First-principles data

1. LiCuVF7 in P-1, element: Li: r2SCAN+U average Li binding energy 5.41 eV/atom, mean deinsertion voltage from the starting composition to the Li-free host 5.41 V, ΔV/V0 on Li insertion (V0 = volume of the Li-free host) 1.2 %, energy above the convex hull of competing phases for the host emptied of all lithium 82 meV atom⁻¹, average voltage for complete lithium deintercalation 5.41 V
2. V6O11 in P-1: r2SCANh largest atomic magnetic moment 1.40 Bohr magnetons, magnetisation μ0M 0.55 T, energetic preference for ferromagnetism over the lowest-lying alternative ordering 4 meV per magnetic atom
3. K2NaAuO2 in Ibam: r2SCAN net spin moment 0.00 μB per atom
4. Ta2Ni3Ir2Pt in Pm: r2SCAN net spin moment 0.00 μB per atom
5. ReFeLaO6 in C2/c: r2SCAN calculated band-gap energy 0.00 eV
6. Bi2OClF3 in C2/m: r2SCAN V/N 16.8 Å^3/atom
7. ScU3O6(OH)6 in R-3: r2SCAN+U D_calc 5.97 g/cm3
8. Pd5Li4O12 in C2/c: PBE0 V/N 10.7 Å^3/atom